trigonal ordered InP0.5As0.25Sb0.25 in P3m1, no. 156 / GFN1-xTB (tight binding) (remark: without LO-TO splitting) / highest zone-center phonon 332 cm-1
orthorhombic NbPS in Immm, no. 71 / PET-MAD-S 1.6 (machine-learned potential) (remark: without LO-TO splitting) / highest zone-center phonon 357 cm-1
NbAu4 in I4/m / DFT-r2SCAN (remark: without LO-TO splitting) / highest zone-center phonon 158 cm-1
CrCoPt2 in P4/mmm / DFT-PBEsol (remark: doubtful; without LO-TO splitting) / highest zone-center phonon 248 cm-1